DFT results

optB88-vdW//rev-vdW-DF2 predicts that the reaction W(CO)6(g) + 2 (CH3)2NNH2(g) → W(s) + 3 CH3NCH2(g) + 3 CO2(g) + HCN(g) (remark: this method missed its lab check, putting depositions too far uphill) has a reaction energy (electronic) of 0.28 eV, a Gibbs reaction energy at 200 °C, all gases at 1 bar each of -2.65 eV, a Gibbs reaction energy at 300 °C, all gases at 1 bar each of -3.20 eV and a Gibbs reaction energy at 400 °C, all gases at 1 bar each of -3.75 eV.